First-principles data

When CsICl$_{2}$ (cesium dichloroiodide) (R$\bar{3}$m) is calculated with r2SCAN and r2SCAN+rVV10, the highest LO frequency of the IR-active modes is 294 cm^-1.

When thortveitite-type yttrium disilicate is calculated with DFT-r2SCAN, the highest LO frequency of the IR-active modes is 1146 cm^-1.

We ran r2SCAN and r2SCAN+rVV10 on InTe (indium monotelluride) (P6$_{3}$/mmc) and found that its highest LO frequency of the IR-active modes is 167 cm^-1.

When C$_{4}$H$_{12}$Cu$_{3}$Mo$_{2}$N$_{2}$O$_{10}$ (P$\bar{1}$) is calculated with r2SCAN+U+rVV10 and HSE06, the highest LO frequency of the IR-active modes is 3569 cm^-1.

When Ca4TiN4 (P-1) is calculated with DFT-r2SCAN, the highest LO frequency of the IR-active modes is 730 cm^-1.

When BeCdO$_{2}$ (I$\bar{4}$2d) is calculated with DFT-r2SCAN, the highest LO frequency of the IR-active modes is 857 cm^-1.

We ran DFT-r2SCAN on NbY$_{3}$O$_{7}$ (C222$_{1}$) and found that its highest LO frequency of the IR-active modes is 863 cm^-1.

We ran r2SCAN and r2SCAN+rVV10 on Al1 Bi3 S6 (Cmc21, no. 36) and found that its highest LO frequency of the IR-active modes is 480 cm^-1.

When HgCu$_{2}$SiSe$_{3}$S (Cm) is calculated with DFT-r2SCAN, the highest LO frequency of the IR-active modes is 481 cm^-1.

We ran r2SCAN and r2SCAN+rVV10 on ZrW$_{2}$O$_{8}$ (zirconium tungstate) (P$\bar{3}$m1) and found that its highest LO frequency of the IR-active modes is 1017 cm^-1.

We ran r2SCAN+U and HSE06 on MnWO3F2 (Cmcm) and found that its highest LO frequency of the IR-active modes is 1026 cm^-1.

We ran r2SCAN+U and HSE06 on Ni$_{3}$MgCa$_{4}$Si$_{8}$O$_{24}$ (C2) and found that its highest LO frequency of the IR-active modes is 1131 cm^-1.

We ran r2SCAN+U and HSE06 on MoAlO$_{3}$ (P2$_{1}$/m) and found that its highest LO frequency of the IR-active modes is 915 cm^-1.

We ran DFT-r2SCAN on TiSc$_{2}$Ag$_{2}$S$_{6}$ (P$\bar{3}$1m) and found that its highest LO frequency of the IR-active modes is 384 cm^-1.

We ran r2SCAN+U and PBEsol+U on NiScF6 (R-3) and found that its highest LO frequency of the IR-active modes is 647 cm^-1.

We ran r2SCAN and HSE06 on Ba$_{2}$AgB$_{2}$O$_{6}$ (C2/m) and found that its highest LO frequency of the IR-active modes is 1382 cm^-1.

We ran r2SCAN+U and HSE06 on pyrochlore Mn$_{2}$Lu$_{2}$O$_{7}$ and found that its highest LO frequency of the IR-active modes is 719 cm^-1.

When cubic perovskite cesium cadmium fluoride (Pm$\bar{3}$m) is calculated with DFT-r2SCAN, the highest LO frequency of the IR-active modes is 429 cm^-1.

We ran r2SCAN and HSE06 on Sr2MgIrO6 (I4/m) and found that its highest LO frequency of the IR-active modes is 764 cm^-1.

When SmFe3(BO3)4 (R32) is calculated with r2SCAN+U and HSE06, the highest LO frequency of the IR-active modes is 1427 cm^-1.

We ran DFT-r2SCAN on Dy2Zn(SO4)2(TeO3)2 (P-1) and found that its highest LO frequency of the IR-active modes is 1229 cm^-1.

When GaY$_{2}$SbO$_{7}$ (Imma) is calculated with DFT-r2SCAN, the highest LO frequency of the IR-active modes is 773 cm^-1.

When Sc$_{2}$Ba$_{3}$O$_{5}$Se (P4/mmm) is calculated with DFT-r2SCAN, the highest LO frequency of the IR-active modes is 778 cm^-1.

We ran r2SCAN and r2SCAN+rVV10 on SrB$_{2}$Se$_{6}$ (Cmc2$_{1}$) and found that its highest LO frequency of the IR-active modes is 670 cm^-1.

When Cs$_{2}$S$_{2}$O$_{6}$ (cesium dithionate) (P6$_{3}$mc) is calculated with DFT-r2SCAN, the highest LO frequency of the IR-active modes is 1270 cm^-1.

We ran r2SCAN+U and HSE06 on HfMnCa$_{2}$O$_{6}$ (P2$_{1}$/c) and found that its highest LO frequency of the IR-active modes is 766 cm^-1.

We ran r2SCAN+U and HSE06 on MnZn$_{2}$CaF$_{8}$ (I$\bar{4}$) and found that its highest LO frequency of the IR-active modes is 523 cm^-1.

When half-Heusler NbRuSb (F-43m) is calculated with DFT-r2SCAN, the highest LO frequency of the IR-active modes is 297 cm^-1.

When BaTiP$_{2}$O$_{8}$ (C2/m) is calculated with DFT-r2SCAN, the highest LO frequency of the IR-active modes is 1182 cm^-1.

We ran DFT-r2SCAN on BaPdSe$_{2}$O$_{6}$ (C2/c) and found that its highest LO frequency of the IR-active modes is 844 cm^-1.

When defect chalcopyrite HgAl2Se4 (I-4) is calculated with DFT-r2SCAN, the highest LO frequency of the IR-active modes is 392 cm^-1.

We ran DFT-r2SCAN on AgH$_{3}$C$_{5}$O$_{3}$S (P$\bar{1}$) and found that its highest LO frequency of the IR-active modes is 3240 cm^-1.